First-principles data

| formula | case | method | remark | result |
|---|---|---|---|---|
| *HN(CH3)2 → *N(CH3)2 + *H over Rh(111) | - | r2SCAN+rVV10//rev-vdW-DF2 | the same calculation in rev-vdW-DF2 missed its lab check; the slab's lower magnetic state isn't used | forward activation barrier from the adsorbed reactant 1.29 eV; energy of the activated complex relative to the reactant in the gas phase -0.32 eV |
| splitting of Al(CH3)2* into Al(CH3)* + CH3* on the mixed aluminum/rhodium-terminated RhAl(110) surface | - | RPBE//rev-vdW-DF2 | - | forward activation barrier from the adsorbed reactant 0.25 eV |
| loss of one H atom from adsorbed Ti(NH3)F3 to the N/Ti-terminated TiN(100) surface, leaving Ti(NH2)F3* and H* | - | RPBE//rev-vdW-DF2 | - | forward activation barrier from the adsorbed reactant 0.71 eV |
| MoO2Br2(a) → MoO2Br(a) + Br(a) on the Mo(110) surface with a preadsorbed hydrogen density of 10.7 atoms/nm² | supercell area of 1.12 nm² | optB88-vdW//rev-vdW-DF2 | the same calculation in rev-vdW-DF2 missed its lab check on clean surfaces' barriers; it may split as it lands; the layer rearranges into a higher form than its reference, and a lower one may exist | forward activation barrier from the adsorbed reactant 0.21 eV |
| the reaction Ni(Me-amd)2* → Ni(CH3NC(CH3)NCH2)(Me-amd)* + H* on Ni-terminated δ-Ni2Si(100) (axes b < a < c) | Me-amd: N,N'-dimethylacetamidinate | r2SCAN+rVV10//rev-vdW-DF2 | the same calculation in rev-vdW-DF2 missed its lab check | forward activation barrier from the adsorbed reactant 0.77 eV; energy of the activated complex relative to the reactant in the gas phase -3.85 eV |
| splitting of AlH2(CH2CHCH2)* into AlH2* + CH2CHCH2* on the mixed aluminum/nickel-terminated NiAl(110) surface | - | r2SCAN+rVV10//rev-vdW-DF2 | the same calculation in rev-vdW-DF2 missed its lab check | forward activation barrier from the adsorbed reactant 0.49 eV; energy of the activated complex relative to the reactant in the gas phase -1.95 eV |
| *CCO → *C2 + *O over Ru(10-15) | - | rev-vdW-DF2 | this method missed its lab check | forward activation barrier from the adsorbed reactant 1.14 eV |
| dissociation step Ni(CO)4(ad) → Ni(CO)3(ad) + CO(ad) on Ni/Si-terminated NiSi(111) precovered with 2.6 × 10¹⁴ Si atoms/cm² | supercell area of 1.16 nm² | r2SCAN+rVV10//rev-vdW-DF2 | the same calculation in rev-vdW-DF2 missed its lab check on clean surfaces' barriers; only an estimate, as no saddle converged | forward activation barrier from the adsorbed reactant 0.65 eV; energy of the activated complex relative to the reactant in the gas phase 0.20 eV |
| cleavage of hydrogen from surface-bound CHNH2, with CNH2 and H both staying adsorbed, on θ-CuAl2(001) terminated by aluminum | - | r2SCAN+rVV10//rev-vdW-DF2 | the same calculation in rev-vdW-DF2 missed its lab check | forward activation barrier from the adsorbed reactant 1.90 eV |
| Al(CH3O)I* → Al(CH3O)* + I* on the Al-terminated Al3Ta(110) surface | - | optB88-vdW//rev-vdW-DF2 | the same calculation in rev-vdW-DF2 missed its lab check; the surface itself rearranges | forward activation barrier from the adsorbed reactant 0.76 eV |
| AlI* → Al* + I* step on the (111) surface of Al3Sc with mixed Al/Sc termination | - | rev-vdW-DF2 | this method missed its lab check | forward activation barrier from the adsorbed reactant 0.03 eV; energy of the activated complex relative to the reactant in the gas phase -2.09 eV |
| SiBr2Cl2(a) → SiBrCl2(a) + Br(a) on the Si-terminated (112) face of the tetragonal polymorph of WSi2 | - | rev-vdW-DF2 | this method missed its lab check | forward activation barrier from the adsorbed reactant 0.35 eV; energy of the activated complex relative to the reactant in the gas phase -0.13 eV |
| CH2CHC(ads) → CHCHC(ads) + H(ads) on TiSi(210) (Si termination, b < c < a setting) | - | optB88-vdW//rev-vdW-DF2 | the same calculation in rev-vdW-DF2 missed its lab check | forward activation barrier from the adsorbed reactant 0.94 eV |
| reaction Mo((CH3)3CNH)((CH3)3CN)(NH3)* → Mo((CH3)3CN)2(NH3)* + H* on Mo/N-terminated β-Mo2N(001) | - | r2SCAN+rVV10//rev-vdW-DF2 | the same calculation in rev-vdW-DF2 missed its lab check; the program warned about an electronic state; the barrier may be too low, as DFT didn't follow the whole path | forward activation barrier from the adsorbed reactant 1.00 eV |
| surface reaction CHOH_ads → CH_ads + OH_ads over W(110) | - | optB88-vdW//rev-vdW-DF2 | the same calculation in rev-vdW-DF2 missed its lab check | forward activation barrier from the adsorbed reactant 0.00 eV |
| SiBrI* dissociation to SiI* and Br* on C54-phase TiSi2(131) with mixed Si/Ti termination (indexed with a < b < c) | - | r2SCAN+rVV10//rev-vdW-DF2 | the same calculation in rev-vdW-DF2 missed its lab check; a bond is so stretched that an adsorbate may be little more than its pieces; the barrier may be far too high, as the path may not begin at the reactant's lowest pose; the saddle is mainly another motion than the bond's breaking | forward activation barrier from the adsorbed reactant 0.98 eV |